compound; symmetry; functional; a-axis length [angstrom]; b-axis length [angstrom]; c [angstrom]
WNa₅NO₄; Cmc2₁; r2SCAN; 9.800; 5.759; 10.56